Simulation summary

According to DFT-HSE06, Ga on Zr's site next to Si on Zr's site in monoclinic ZrO2 (P21/c) (charge 0, spin 1/2, about C1 symmetry, nucleus: O with 4 Zr at 2.15 to 2.36 Å, 2.51 Å from the atom with the most spin) (remark: a lower, rearranged state exists) has a net p spin on the atom (in its PAW sphere) of 0.031 electrons.

According to transition-state theory on ωB97M-V//r²SCAN+rVV10, the reaction O-Fe(C5H5)* + H2O + H2O → O-Fe(OH)* + CpH + H2O (co-reactant's ligand exchange; following O-H* + FeCp2 → O-Fe(C5H5)* + CpH; the grafted Fe is bonded to one O and one OH of the surface) on α-cristobalite SiO2(101) with 4.9 single silanols per nm² (1.63 nm² cell) (remark: r2SCAN+rVV10 missed its lab check on barriers; the products lie above the transition state) has a log10 of the rate constant of crossing the barrier in s⁻¹ (from the adsorbed state, 100 °C) of -6.7, a log10 of the rate constant of crossing the barrier in s⁻¹ (from the adsorbed state, 200 °C) of -2.8, a log10 of the rate constant of crossing the barrier in s⁻¹ (from the adsorbed state, 300 °C) of -0.2 and a log10 of the rate constant of crossing the barrier in s⁻¹ (from the adsorbed state, 400 °C) of 1.6.